Computed values

the mean of r2SCAN and BEEF-vdW run on oxygen adlayer on Sc(0001) (remark: may be unconverged) finished: change in work function at 1/4 ML = 0.05 eV
BEEF-vdW (VASP, free layers: 4, k points: 12, layers: 7) run on O* on Hf_ML/Nb/Hf(0001) (remark: may be unconverged) finished: change in work function at 1/4 ML = -0.09 eV
the mean of r2SCAN and BEEF-vdW run on oxygen on -1.6%-strained Sc_ML/Zr(0001) (remark: may be unconverged) finished: change in work function at 1/4 ML = -0.19 eV
r2SCAN (our DFT code) run on oxygen on -4%-strained Co_ML/Rh(111) (remark: may be unconverged) finished: change in work function at 1/4 ML = 0.54 eV